Calculated properties

Hf2TiS6 [C2/m], carriers: electrons; HSE06 with spin-orbit coupling where it matters, at 300 K; conduction-band DOS effective mass from HSE06 1.63 m_e
CuCd2GaS4 [Cm]; HSE06 with spin-orbit coupling where it matters, at 300 K; conduction-band DOS effective mass from HSE06 0.19 m_e